formula & space group & case & experimental value & method & remark & result \\
\hline
cubic LaB₆ & Pm3̄m, cubic & -1.5% biaxial strain in the (001) plane & - & PBEsol & - & density of states N(E) averaged over approximately EF ± 0.2 eV 0.122 states/eV per atom; strain energy 7.657 meV atom⁻¹; average in-plane stress (tensile positive) -8.228 GPa \\
tetragonal ordered Si₂.₅Ge₁.₅C & I4̄m2, tetragonal & - & - & PBEsol & - & density of states N(E) averaged over approximately EF ± 0.2 eV 0.136 states/eV per atom \\
orthorhombic Mo₄IrPt₃ & Pmm2, orthorhombic & -1.5% biaxial strain in the (001) plane & - & LDA & - & density of states N(E) averaged over approximately EF ± 0.2 eV 0.563 states/eV per atom; average in-plane stress (tensile positive) -10.76 GPa \\
CsCl-type RuSi & Pm-3m & +3% biaxial strain in the (110) plane & - & r2SCAN & doubtful & density of states N(E) averaged over approximately EF ± 0.2 eV 0.114 states/eV per atom \\
rhombohedral Ti₂Si & R3̄m, rhombohedral & - & - & r2SCAN & - & density of states N(E) averaged over approximately EF ± 0.2 eV 0.487 states/eV per atom; average Fermi velocity 2.276 10⁵ m/s \\
HfZrNi6 & P-6m2 & -1% biaxial strain in the (10-10) plane & - & PBEsol & - & density of states N(E) averaged over approximately EF ± 0.2 eV 0.251 states/eV per atom; strain energy 2.904 meV atom⁻¹; average in-plane stress (tensile positive) -3.638 GPa \\
NbW5 & Cmmm & at 12 GPa & - & r2SCAN+SOC & - & density of states N(E) averaged over approximately EF ± 0.2 eV 0.374 states/eV per atom \\
hexagonal VPBr & P6̄m2, hexagonal & on the lattice of TaPBr & - & r2SCAN & - & density of states N(E) averaged over approximately EF ± 0.2 eV 0.737 states/eV per atom \\
tetragonal RhPtPb₄ & I422, tetragonal & +4.5% shear strain between [001] and [110] & - & r2SCAN & - & density of states N(E) averaged over approximately EF ± 0.2 eV 0.541 states/eV per atom \\
CrB-type CaSi & Cmcm & at 4 GPa & - & LDA & - & density of states N(E) averaged over approximately EF ± 0.2 eV 0.462 states/eV per atom \\
rhombohedral CuZr & R3̄m, rhombohedral & - & - & PBE & - & density of states N(E) averaged over approximately EF ± 0.2 eV 1.071 states/eV per atom; average Fermi velocity 3.958 10⁵ m/s \\
Heusler LiAg₂In & - & +2% uniaxial strain along [111] & - & SCAN & - & density of states N(E) averaged over approximately EF ± 0.2 eV 0.268 states/eV per atom; average Fermi velocity 12.82 10⁵ m/s \\
orthorhombic Ru₃Ir & Imm2, orthorhombic & -1.6% biaxial strain in the (100) plane & - & r2SCAN+rVV10 & - & density of states N(E) averaged over approximately EF ± 0.2 eV 0.729 states/eV per atom; average Fermi velocity 6.503 10⁵ m/s \\
orthorhombic Pt₃Zn₃Sn₂ & Pmm2, orthorhombic & +2% biaxial strain in the (010) plane, other dimensions held & - & PBEsol & - & density of states N(E) averaged over approximately EF ± 0.2 eV 0.360 states/eV per atom; average in-plane stress (tensile positive) 5.158 GPa \\
In3GaP4 & I-43m & - & - & PBEsol & - & density of states N(E) averaged over approximately EF ± 0.2 eV 0.367 states/eV per atom \\
orthorhombic GeSi₂C₂Sn & Imm2, orthorhombic & +1.5% biaxial strain in the (010) plane, other dimensions held & - & LDA & - & density of states N(E) averaged over approximately EF ± 0.2 eV 0.266 states/eV per atom; strain energy 6.602 meV atom⁻¹; average in-plane stress (tensile positive) 4.559 GPa \\
CuSi3 & P-6m2 & - & - & rSCAN & doubtful & density of states N(E) averaged over approximately EF ± 0.2 eV 0.343 states/eV per atom; average Fermi velocity 10.42 10⁵ m/s \\
alpha-AuO₂F₆ & - & - & - & optB88-vdW & - & density of states N(E) averaged over approximately EF ± 0.2 eV 0.912 states/eV per atom \\
rhombohedral AuInSbCl & R3m, rhombohedral & at 1.5 GPa & - & PBEsol & - & density of states N(E) averaged over approximately EF ± 0.2 eV 0.472 states/eV per atom; average Fermi velocity 6.162 10⁵ m/s \\
tetragonal CuScO₂ & P4/mmm, tetragonal & - & - & AM05 & - & density of states N(E) averaged over approximately EF ± 0.2 eV 0.289 states/eV per atom; average Fermi velocity 5.260 10⁵ m/s \\
trigonal RuCoNiSi₆ & P3m1, trigonal & -1.5% uniaxial strain along [0001] & - & PBE & - & density of states N(E) averaged over approximately EF ± 0.2 eV 0.372 states/eV per atom; strain energy 1.695 meV atom⁻¹; uniaxial stress σ (positive in tension) -2.816 GPa \\
CsCl-type AgMg & - & - & C11 83.8 GPa (beta', single crystal, 300 K), C12 59.3 GPa (beta', single crystal, 77 K) & PBEsol & - & density of states N(E) averaged over approximately EF ± 0.2 eV 0.284 states/eV per atom; average Fermi velocity 13.04 10⁵ m/s; Hill shear modulus 36.27 GPa; Young's modulus E in the Hill approximation 93.62 GPa; second-order elastic constant C11 95.75 GPa; second-order elastic constant C12 63.95 GPa \\
NbSSe & - & 2D slab, -1.5% uniaxial strain in its plane, at right angles to a shortest lattice vector & - & PBE & - & density of states N(E) averaged over approximately EF ± 0.2 eV 0.921 states/eV per atom; strain energy 1.832 meV atom⁻¹; uniaxial stress as force per unit width (positive for tension) -1.245 N/m \\
hexagonal LaAuSn & P6₃mc, hexagonal & - & - & PBEsol & doubtful & density of states N(E) averaged over approximately EF ± 0.2 eV 0.168 states/eV per atom \\